- ZrCu6Ga6 (space group Immm), (110) surface plane: r2SCAN surface energy γ 1.4 J/m2